hybrid DFT (HSE06) run on zinc-blende InP, defect pair of a vacant In site and a substitutional S impurity at the P site, charge 0, spin 1, about Cs symmetry, nucleus: S with 3 In at 2.54 to 2.55 Å, part of the defect, 4.33 Å from the atom with the most spin (remark: the ground state is unsure; the isotropic part lacks core polarization) finished: isotropic ³³S hyperfine constant = 0.65 MHz, uniaxial hyperfine constant (A∥ − a)/2 of sulfur-33 = 0.30 MHz